Calculated properties

r²SCAN+rVV10 predicts that TlSrPuBr6 (P-31c) has an E_form of -1.83 eV atom⁻¹.

DFT-r2SCAN gives TaMnSi (Pnma) an E_form of -0.58 eV atom⁻¹.

DFT-r2SCAN predicts that Sr2ZnPN (P21/m) has an E_form of -0.98 eV atom⁻¹.

DFT-r2SCAN gives Co2PdPt4Cu (P4mm) an E_form of -0.13 eV atom⁻¹.

DFT-r2SCAN predicts that KPdBrF2 (Cmcm) has an E_form of -1.76 eV atom⁻¹.

r²SCAN+rVV10 gives RbSrBr2Cl (Cmcm) an E_form of -2.40 eV atom⁻¹.

DFT-r2SCAN predicts that Sc6RhAu5 (Cmmm) has an E_form of -0.87 eV atom⁻¹.

DFT-r2SCAN gives LaTl2Sn (P4/mmm) an E_form of -0.49 eV atom⁻¹.